Calculated properties

According to optB88-vdW//r2SCAN+rVV10, the reaction [C6H5O3P]H* + MoCl5 → [C6H5O3P]MoCl4* + HCl at a full inhibitor layer of phenylphosphonic acid (bound by PhPO3H2 + OH* → PC6H6O3* + H2O; 3.4 per nm²) on a-SiO₂ (4.1 OH/nm²) (lateral cell area: 1.45 nm²) (remark: not checked against measurements; a chelated product may be lower; one patch of a glass that a learned potential made; the slab has a lower form) has a ΔE, separated reactants → separated products of 0.57 eV.

At the optB88-vdW//rev-vdW-DF2 level, TiCl4 adsorbed on Al-terminated γ-TiAl(110) (remark: the same calculation in rev-vdW-DF2 missed its lab check) shows an adsorption energy, with more negative values meaning stronger binding of -2.50 eV and a formation energy referenced to solid Ti and gas-phase HCl and H₂ of -7.56 eV.

According to rev-vdW-DF2//r2SCAN+rVV10, the reaction O-H* + HfCl4 → O-HfCl3* + HCl at a full inhibitor layer of trimethoxy(propyl)silane (bound by Si(nPr)(OMe)3 + H* → SiC5H13O2* + CH4O; 2.0 per nm²), less one molecule per cell, on a-TiO₂ (4.1 OH/nm²) (lateral cell area: 1.46 nm²) (remark: not checked against measurements; one patch of a glass that a learned potential made) has an energy change of reaction from isolated reactants to adsorbed products of -0.95 eV and a ΔE, separated reactants → separated products of -0.50 eV.

According to PBE0-D3(BJ)//ωB97X-D3(BJ), the gas-phase dissociative ionization e⁻ + Ta(NtBu)(NEt2)2 → Ta(NtBu)(NEt2)⁺ (rearranged) + NEt2 + 2 e⁻ (remark: not checked against measurements) has a thermodynamic energy threshold E_thr at 0 K of 9.52 eV.

According to r²SCAN, an O atom (bonded to 1 In and 2 Ga; 3.66 Å from the defect) at interstitial H (charge +1; as a hydroxyl; nearest metals Ga at 2.3 Å, Ga at 2.6 Å, Ga at 2.6 Å, Ga at 2.7 Å and Ga at 2.9 Å) in amorphous In-Ga oxide (In:Ga = 1:5) (remark: such values missed their lab check; a learned potential made the glass) has a ¹⁷O QCC (C_Q) of 6.52 MHz and a quadrupolar asymmetry parameter ηQ of 0.12.

At the r²SCAN level, an O atom (bonded to 2 In and 2 Zn; 2.75 Å from the defect) at interstitial H (charge -1; as H on metal; nearest metals In at 1.8 Å, Zn at 2.3 Å, Zn at 2.6 Å, Zn at 2.7 Å and In at 3.2 Å) in amorphous indium zinc oxide with an atomic In:Zn ratio of 1:1 (remark: such values missed their lab check; a learned potential made the glass; usually not the lowest form at this charge) shows a ¹⁷O QCC (C_Q) of -1.57 MHz and a quadrupolar asymmetry parameter ηQ of 0.61.

According to a mean-field microkinetic model on RPBE//rev-vdW-DF2 (worse than guessing on published processes), thermal ALD of Ru on Ru(0001) from Ru(EtCp)2, then (CH3)3CNH2 (doses: 10 Pa for 2 s then 100 Pa for 10 s, with 5 s purges) (remark: this model missed its lab check; the model has no sink for the precursor's carbon, so any that stays limits growth; no growth of Ru, with solid C favoured; that may be false, as this functional puts deposition too far uphill) has a net Ru atom uptake per ALD cycle at 300 °C of 0.00 atoms/nm² and a net Ru atom uptake per ALD cycle at 400 °C of 0.00 atoms/nm².

At the ωB97M-V/C-PCM//B3LYP-D4 level, H₃PO₄-mediated Si–N bond cleavage in the Si(NHSiH₃)(NH₂)₂-NH₂ cluster model of SiN_x in water (3 extra explicit H2O, [etchant] = 1 M, associative pathway) (remark: this method missed its lab check) shows a Gibbs energy of the Si–O bond-forming transition state TS4 referenced to infinitely separated reactants at 25 °C of -5.4 kJ/mol, a free energy of the adduct INT4 relative to the isolated reactants at 25 °C of -91.1 kJ/mol, a Gibbs free energy at 25 °C of the fifth transition structure (breaking Si–N bond) referenced to the infinitely separated reactants of -56.5 kJ/mol and a Gibbs free energy of the product complex relative to the separated reactants at 25 °C of -107.7 kJ/mol.

At the r2SCAN-D4//ωB97X-D3(BJ) level, the gas-phase dissociative ionization e⁻ + AlMe(NH2) → Al(NH2)⁺ + CH3 + 2 e⁻ (remark: not checked against measurements) shows a thermodynamic energy threshold E_thr at 0 K of 9.98 eV.

According to r²SCAN, Ga on Si's site in 3C-SiC (F-43m) (charge -1) has a Ga–C interatomic distance (4 closest C neighbours) of 2.00 angstrom and a Ga–C stretching force constant for the 4 nearest C neighbors of 8.2 eV/Å².

According to r2SCAN+rVV10//rev-vdW-DF2, the CH₃CN–NiSi(010) adsorption system (nickel/silicon surface termination, Miller indices in the b < a < c setting) (remark: the same calculation in rev-vdW-DF2 missed its lab check) has an adsorption energy, with more negative values meaning stronger binding of -2.02 eV and a formation energy E_f with respect to gaseous CH₄, NH₃ and H₂ of 1.82 eV.

At the a collision-limit estimate on ωB97M(2)//PBE0-D3(BJ) level, the gas-phase reaction [Cu(iPr-fmd)]2 → 2 Cu(iPr-fmd) (iPr-fmd: N,N'-diisopropylformamidinato) (remark: not checked against measurements; the functionals disagree widely) shows a log10 of the upper limit to the high-pressure-limit rate constant (s⁻¹) at 200 °C of -33.3, a log10 of the upper limit to the high-pressure-limit rate constant (s⁻¹) at 300 °C of -23.8 and a log10 of the upper limit to the high-pressure-limit rate constant (s⁻¹) at 400 °C of -17.2.

At the scalar-relativistic r2SCAN level, a two-atom system of uncharged Ca and Ti in free space (lowest state found, E(AB) − E(A) − E(B)) (remark: not checked against measurements; r2SCAN's free Ti atom has a configuration that isn't the lowest in CCSD(T)) shows an energy relative to the separated atoms at R = 2.4 Å of -0.389 eV.

According to optB88-vdW//rev-vdW-DF2, SiCl-covered Si-terminated IrSi(011) (cell axes b < a < c) (simulation cell of 1.57 nm² in the surface plane) (remark: not checked against measurements) has an average formation energy per adsorbate at a coverage of 0.6 nm⁻², relative to gas-phase SiH₄, HCl and H₂ of -1.80 eV, an average formation energy per adsorbate at a coverage of 2.5 nm⁻², relative to gas-phase SiH₄, HCl and H₂ of -2.06 eV, an average formation energy per adsorbate at a coverage of 3.8 nm⁻², relative to gas-phase SiH₄, HCl and H₂ of -2.05 eV, an average formation energy per adsorbate at a coverage of 5.1 nm⁻², relative to gas-phase SiH₄, HCl and H₂ of -2.03 eV, an average formation energy per adsorbate at a coverage of 5.7 nm⁻², relative to gas-phase SiH₄, HCl and H₂ of -1.93 eV and an average formation energy per adsorbate at a coverage of 6.4 nm⁻², relative to gas-phase SiH₄, HCl and H₂ of -1.84 eV.

At the ωB97M-V//ωB97X-D3(BJ) level, the gas-phase dissociative electron attachment e⁻ + Ir(hfac)(C2H4)2 → Ir(C2H4)2⁻ + hfac (hfac: hexafluoroacetylacetonato) (remark: not checked against measurements) shows a thermodynamic energy threshold E_thr at 0 K of 3.32 eV.

According to transition-state theory on ωB97M-V//r2SCAN+rVV10 with a CCSD(T) cluster correction, the reaction Cl* + H* → HCl(g) (recombinative desorption; both atoms leave one Ge atom) with both atoms from the first of two neighbouring top atoms that aren't dimerised (GeH-Cl and GeH-H) on otherwise H-covered Si(001)-2×1, with its top three layers of Ge (2.36 nm² cell) (remark: r2SCAN+rVV10 missed its lab check on barriers) has a common logarithm of the reaction rate constant over the barrier (s⁻¹) at T = 400 °C of -1.4, a common logarithm of the reaction rate constant over the barrier (s⁻¹) at T = 600 °C of 2.1, a common logarithm of the reaction rate constant over the barrier (s⁻¹) at T = 800 °C of 4.3 and a common logarithm of the reaction rate constant over the barrier (s⁻¹) at T = 1000 °C of 5.8.

According to B2GP-PLYP-D3(BJ)//ωB97X-D3(BJ), the splitting of a free ReOF₅ molecule into neutral ReF₅ and O fragments (remark: not checked against measurements) has a D_0 of 5.34 eV.

At the HSE06 on r2SCAN geometries level, Co on Cd's site at the I2 stacking fault on (0001) in CdS (P63mc) (charge 0) (remark: not checked against measurements) shows a segregation energy at the site closest to the fault plane (negative = bound) of -0.007 eV.

According to PBE0-D3(BJ)/SMD//B3LYP-D4, the aqueous cleavage of the Si-O bond of Si(OSiH3)2(NH2)-OSiH3 (a cluster model of silicon oxynitride) by acid hydrolysis with H3O⁺ (3 further explicit waters, etchant at 1 mol/L, associative path) (remark: this method missed its lab check; the change with temperature is unreliable) has a log10 of the per-bond transition state theory rate in s⁻¹ at 80 °C in 1 M etchant of 6.5 and a log10 of the per-bond transition state theory rate in s⁻¹ at 160 °C in 1 M etchant of 5.7.

At the GGA-PBEsol level, L12 Al3Sc (Pm-3m) (remark: not checked against measurements) shows a combined area of the spin-up and spin-down Fermi surfaces of 23.4 Å⁻², a vF (Fermi-surface average) of 8.87 ×10⁵ m/s and an electronic density of states at the Fermi energy, N(EF) of 0.310 states/(eV atom).

According to r2SCAN+SOC, hexagonal Laves phase WBe₂ (after r2SCAN structural relaxation) has a Sharvin conductance per unit area through the (0001) plane of 0.400 ×10¹⁵ S/m², a Sharvin conductance per unit area through the (101̄0) plane of 0.299 ×10¹⁵ S/m², a Sharvin conductance per unit area through the (112̄0) plane of 0.306 ×10¹⁵ S/m² and a Sharvin conductance per unit area through the (101̄1) plane of 0.326 ×10¹⁵ S/m².

According to scalar-relativistic r2SCAN, a two-atom system of uncharged Sn and La in free space (for the lowest-energy unrestricted determinant found) has a difference between the numbers of majority- and minority-spin electrons at 0.35 Å of 1, a difference between the numbers of majority- and minority-spin electrons at 0.4 Å of 1, a difference between the numbers of majority- and minority-spin electrons at 0.45 Å of 1, a difference between the numbers of majority- and minority-spin electrons at 0.5 Å of 1, a difference between the numbers of majority- and minority-spin electrons at 0.8 Å of 3 and a difference between the numbers of majority- and minority-spin electrons at 0.9 Å of 5.

According to r2SCAN on r2SCAN+rVV10 geometries, one CO molecule in amorphous silicon oxycarbide with 9% C and no H (modelled as Si42C10O64) (remark: not checked against measurements; the glass is a bond-switching model; for the intact gas, which may also react with the glass) has a median permeation activation energy EP (5 cells, maximum along the most favorable pathway through the glass, measured from the free gas) of 0.73 eV and a median diffusion activation energy ED (5 cells, maximum along the most favourable pathway through the glass, measured from the most stable site) of 0.85 eV.

According to LAK on r2SCAN geometries, an O atom (bonded to 2 In, 1 Ga and 1 Zn; to 1 In, 1 Ga and 2 Zn without the defect; 2.72 Å from the defect) at an O vacancy holding one H (charge -1; as H on metal; the missing O was bonded to 2 In and 2 Zn; nearest metals Zn at 1.9 Å, In at 1.9 Å, Zn at 2.3 Å, In at 2.6 Å and Zn at 3.7 Å) in amorphous mixed oxide of indium, gallium and zinc in the atomic proportions 2:1:3 (remark: such values missed their lab check; a learned potential made the glass; it may ionize in a larger cell; metals trap two of the electrons, and in HSE06 such forms are almost never as stable as charge +1) has a ¹⁷O QCC (C_Q) of 3.76 MHz.

At the transition-state theory on ωB97M-V//r2SCAN+rVV10 level, Mo(CO)6 adsorbed on a full inhibitor layer of butyltrihydroxysilane (bound by Si(nBu)(OH)3 + NH2* → SiC4H11O3* + NH3; 3.4 per nm²), less one molecule per cell, on amorphous Si₃N₄ surface with 4.3 NH₂ nm⁻² and 4.3 NH nm⁻² (lateral cell area: 1.16 nm²) (remark: not checked against measurements; one patch of a glass that a learned potential made; the reference layer relaxed to a lower form; the slab has a lower form; with estimated vibrations) shows an activation energy for molecular desorption from the Arrhenius equation at 250 °C of 0.77 eV, a log10(k_des/s⁻¹) for molecular desorption at 150 °C of 7.2, a log10(k_des/s⁻¹) for molecular desorption at 250 °C of 9.0 and a log10(k_des/s⁻¹) for molecular desorption at 350 °C of 10.2.

At the one-shot HSE06 on r2SCAN+rVV10 orbitals and geometries level, an unsupported 6-cation-layer (001) slab cleaved from ferroelectric o-Hf₀.₅Zr₀.₅O₂ (Pca21) (polar axis c, Hf and Zr in alternate planes, at -3% biaxial strain, with 1 × (OH⁻ added on the positive face and H⁺ added on the negative face) per 25 Å² cell) (remark: not checked against measurements; sensitive to the arrangement of H; the k-mesh can miss a band edge) shows a bulk-based EA of the positively polarized surface of 1.68 eV and an EA (bulk band edge, negative polar face) of 2.31 eV.

At the r2SCAN+rVV10//rev-vdW-DF2 level, AlH3(N(CH3)3) adsorbed on Ir(111) precovered with 11.6 Al per nm² (1.03 nm² cell) (remark: the same calculation in rev-vdW-DF2 missed its lab check on clean surfaces; the surface itself rearranges; an adsorbed state may be short-lived; it may split as it lands; the search may have missed a lower arrangement of the layer) shows a change in adsorption energy relative to the clean surface (positive = weaker binding) of 3.62 eV.

According to a collision-limit estimate on r2SCAN-D4//PBE0-D3(BJ), the gas-phase reaction TeCl(OH) → TeCl + OH (remark: not checked against measurements; spin-orbit coupling is treated only roughly) has a log10 of the upper limit to the high-pressure-limit rate constant (s⁻¹) at 200 °C of -12.0, a log10 of the upper limit to the high-pressure-limit rate constant (s⁻¹) at 300 °C of -7.0 and a log10 of the upper limit to the high-pressure-limit rate constant (s⁻¹) at 400 °C of -3.5.

According to CCSD(T)//ωB97X-D3(BJ), the gas-phase dissociation OsOF2 → OsOF + F (remark: not checked against measurements; some of this molecule's thresholds have a large triples correction) has a D_0 of 4.75 eV.

At the r²SCAN level, an excess Rh atom in non-crystalline Ru₇₀Ta₃₀ (geometry-optimized from the largest cavities, site average) (remark: this method missed its lab check; a learned potential made the glass; other atoms move most in some hops; single hops understate the barrier to diffusion) shows an Em of the easiest single hop of 1.76 eV.

At the rev-vdW-DF2//r2SCAN+rVV10 level, the reaction Al(NMe2)2* + F* + Ga(NMe2)3(g) → Al(NMe2)3* + GaF(NMe2)2(g) at a top Al atom (originally bonded to 3 O and 3 F) on surface-fluorinated α-Al₂O₃(0001), 15.3 F nm⁻² (lateral cell area of 1.37 nm²) (remark: not checked against measurements; a state may be metastable; the last uptake includes an O atom's return to its site) shows a reaction energy of the ligand's uptake of 1.27 eV.

At the rev-vdW-DF2 level, an ordered monolayer of the phosphonic acid C18H39O3P (R-PO(OH)2 → RPO3H* + H*, R = octadecyl, H* on a surface anion) on bare Cu2O(111) (4.84 molecules per nm², 3 per cell) (remark: this kind of calculation missed its lab check; a non-stoichiometric surface may be more stable; not every molecule is bonded to the surface; protons moved, so the layer isn't quite the equation's product; includes a rearrangement of the surface) shows an adlayer thickness from the outermost atom of the uncoated surface to that of the adsorbates, disregarding hydrogen of 22.2 angstrom.